DFT results

ScInAl2O6 (space group Imm2) by DFT-PBE -> mean separation ⟨d⟩ between scandium and its 5 closest neighbors 2.142 Å